Within HSE06, monoclinic HgZnS₂ (Cm) is found to have a ΔEf of -0.6 eV per atom.
A neutral W vacancy defect in cubic Nb₆WAl (Pm3̄) (32-atom host supercell) was studied in r²SCAN+D3(BJ), where its N(E) within ~0.4 eV of EF equals 0.891 states/eV per atom.
Within r2SCAN, cubic Ru₂GeSi (Fm3̄m) is found to have a volume of 13 Å³ per atom.
Within OFR2, Zn6S2SeTe3 (Cm) is found to have a ΔEf of -0.6 eV per atom.